First-principles data

1. TiNbSi4 [F222], (110) surface, 4.2 Å film: PET-OMAD-S (machine-learned potential) specific surface energy 1.94 J m-2
2. tetragonal GeIrPd(100) surface [P4/nmm], 3.9 Å thin film: r2SCAN (remark: doubtful: it includes the strain energy of another functional's geometry) specific surface energy 1.58 J m-2
3. monoclinic C2GeSi2Sn(010) surface [Cm], 5.2 Å thin film: PET-OMAD-S (machine-learned potential) specific surface energy 1.46 J m-2
4. cubic YN (yttrium nitride) [Fm-3m], (001)-oriented surface, 12.1 Å thin film: PBE (remark: doubtful: it includes the strain energy of another functional's geometry) specific surface energy 0.91 J m-2
5. chalcopyrite copper indium sulfide(110) surface [I-42d], 5.9 Å thin film: PBE specific surface energy 0.39 J m-2
6. tetragonal C2TiZr(110) surface [P4/mmm], 15.9 Å thin film: PBE specific surface energy 1.45 J m-2
7. rhombohedral CdF4Sr(11-20) surface [R-3m], 4.0 Å thin film: LDA (remark: doubtful: it includes the strain energy of another functional's geometry) specific surface energy 0.57 J m-2
8. orthorhombic Al2CuRu(110) surface [Cmme], 8.6 Å thin film: r2SCAN (remark: doubtful: it includes the strain energy of another functional's geometry) specific surface energy 1.80 J m-2
9. hexagonal GeTe (germanium telluride) [P63/mmc], (10-10)-oriented surface, 7.4 Å thin film: PBE (remark: doubtful: it includes the strain energy of another functional's geometry) specific surface energy 0.16 J m-2
10. trigonal AuNiSn2(11-20) surface [P-3m1], 10.4 Å thin film: PBEsol (remark: doubtful: it includes the strain energy of another functional's geometry) specific surface energy 1.05 J m-2
11. rhombohedral GaP6Sb(11-20) surface [R3m], 14.5 Å thin film: r2SCAN (remark: doubtful: it includes the strain energy of another functional's geometry) specific surface energy 0.33 J m-2
12. monoclinic AgAl3(110) surface [P2/c], 14.3 Å thin film: PBE specific surface energy 0.89 J m-2
13. 2H-CuGaO2(10-10) surface [P63/mmc], 10.5 Å thin film: PBE+U (remark: doubtful: it includes the strain energy of another functional's geometry) specific surface energy 0.74 J m-2
14. Be2CdZnTe3Se [Cm], (010) surface, 6.2 Å film: PBEsol specific surface energy 0.40 J m-2
15. orthorhombic CsI3 (cesium triiodide) [Pnma], (010)-oriented surface, 13.6 Å thin film: PET-OMAD-S (machine-learned potential) specific surface energy 0.05 J m-2
16. monoclinic Mg4Se3Te(010) surface [Cm], 6.5 Å thin film: PBEsol specific surface energy 0.44 J m-2
17. BaSi [Cmcm], (001) surface, 10.2 Å film: PBE (remark: doubtful: it includes the strain energy of another functional's geometry) specific surface energy 0.48 J m-2
18. TiTaGe2Si2 [C2], (100) surface, 8.6 Å film: PBE specific surface energy 1.60 J m-2
19. monoclinic CoNiSi2(100) surface [P21], 13.2 Å thin film: LDA (remark: doubtful: it includes the strain energy of another functional's geometry) specific surface energy 2.28 J m-2
20. tetragonal SiS2 [I-42d], (110) surface, 14.0 Å film: PBE specific surface energy 0.56 J m-2
21. monoclinic HfTiO4 (hafnium titanate) [C2/m], (001)-oriented surface, 12.9 Å thin film: r2SCAN specific surface energy 0.68 J m-2
22. FeCoB2 [Pmc21], (010) surface, 11.8 Å film: PET-OMat-S (machine-learned potential) specific surface energy 2.94 J m-2
23. orthorhombic Si2TiZr(100) surface [Pmn21], 3.7 Å thin film: rev-vdW-DF2 (remark: doubtful: it includes the strain energy of another functional's geometry) specific surface energy 2.10 J m-2
24. TlSe [I4/mcm], (101) surface, 7.8 Å film: PET-OMAD-S (machine-learned potential) (remark: doubtful: the cells may differ in a second way, such as a distortion that only some of them made, so their differences needn't come from the stated change) specific surface energy 0.39 J m-2